Ni3In [P63/mmc], spins ferromagnetic; PBEsol; net magnetic moment: 0.12 μB per atom
hexagonal WMo2Se6 (tungsten molybdenum selenide) [P-6m2, No. 187], -3% (0001) biaxial strain; rev-vdW-DF2; volume: 20.2 Å³ per atom